Calculated properties

ordered Hf₀.₅Zr₀.₅N in P6̄m2; PET-MAD-S 1.6 (machine-learned potential); elastic modulus C44 148.5 GPa; VRH Poisson's ratio 0.194; longitudinal sound velocity vl (polycrystalline) 6.580 km/s; transverse acoustic velocity vT in polycrystalline form 4.056 km/s; θD from elastic constants 585.7 K
WRuO₄, (010) film, thickness ≈ 14 Å, indexed as {110} in the underlying tetragonal cell, Se substituted for the outermost O; DFT-PBEsol; work function φ 4.72 eV
Mo4S7Se in Cm; PET-MAD-S 1.6+D3(BJ) (machine-learned potential); formation energy -1.03 eV/atom
K2PdBrCl3 in Amm2; DFT-PBEsol; average Br nearest-neighbor distance 2.416 Å
ordered Ge₀.₂₅Si₀.₇₅ in Pmc2₁, (010) face, hydrogen-terminated film, 20.1 Å thick; DFT-r2SCAN; nucleus-to-nucleus film thickness excluding hydrogen atoms 17.77 Å; minimum interatomic distance excluding H atoms 2.348 Å
Mg₅Zn₂O₇ in P1̄, neutral missing Zn atom, supercell size: 28 atoms; PBE+D3(BJ); total spin magnetic moment of the cell 2 Bohr magnetons; largest on-site spin moment 0.345 Bohr magnetons
BiTeI in P3m1, sheet, 1 layer; HSE06@PBE (remark: doubtful); VBM depth below vacuum 5.91 eV
zinc-blende AlP in F-43m, In substituting for Al, 1 in 16; DFT-PBEsol; cell length a 5.495 Å; average distance from the dopant site to its 4 nearest neighbors 2.516 Å; ΔV_atom/V_atom 1.295 %
Na4Mg4SbP3 in Cm; DFT-PBEsol; polycrystalline shear modulus in the Voigt-Reuss-Hill approximation 15.70 GPa; E_Hill 39.15 GPa; highest phonon frequency at q = 0 for the cell used in the calculation 378.9 1/cm; mixing enthalpy with respect to P63mc NaMgP and P63mc NaMgSb 19.51 meV atom⁻¹; VRH Poisson's ratio 0.247; longitudinal sound velocity vl (polycrystalline) 4.676 km/s
CuRh₂Se₄ in I4₁/amd, neutral missing Rh atom, 28-atom supercell, referenced to the pure elements; PET-OMat-S (machine-learned potential); E_f 2.35 eV
PtPdSn₈ in C222, (100) face, 9.8 Å thick film; DFT-PBE; γ_surf 0.67 J/m²
Ba₃SrO₂I₄ in Cm; PBE+D3 (remark: doubtful); hole conductivity effective mass (directional harmonic mean) 1.753 m_0
ordered Sn₀.₁₂₅Ge₀.₆₂₅Si₀.₂₅ in P3m1, B on the Si site (site 2 of 2), site fraction 1/8; optB86b-vdW (remark: doubtful: it includes the strain energy of another functional's geometry); energy of substitution 0.96 eV
CoAgCu in I4mm, (110) face, 5.5 Å thick film; DFT (LDA); magnetization M 0.53 Bohr magnetons per atom
3R-MoTe2 in R3m, sheet, 2 layers; HSE06@PBE (remark: doubtful); VBM depth below vacuum 4.88 eV; vs experiment: MoTe2 (P63/mmc): ionisation energy = 4.9 eV ((0001) face, photoemission)
Sc₂BC₂, (110) film, ~9 Å thick; DFT-PBE; cell length a 4.710 Å; cell parameter along the b axis 10.67 Å; mean nearest-neighbour distance 1.774 Å; height difference Δz between the highest and lowest atoms 7.184 Å